Computed values

gaseous Si2HCl5, name: pentachlorodisilane
functional: ωB97X-D3(BJ)
Hirshfeld charge on each Cl atom: -0.09 e
Hirshfeld charge on the SiH group: 0.20 e
Hirshfeld charge on the Si atom that bears no H: 0.25 e

one Pb interstitial in FSG (SiOF) with 7% F, net charge +1, mean of the cells
functional: PBEsol on r²SCAN geometries
remark: not checked against measurements; the glass is a bond-switching model
barrier to migrate 10 Å from its lowest site: 1.06 eV